According to PET-OMat-S (machine-learned potential), BrClI2Sr2 (#8) (remark: doubtful: it includes the strain energy of another functional's geometry) has an energy of mixing ΔE_mix (reference states: SrBrI and SrClI, both in space group C2/m) of 6.900 meV per atom.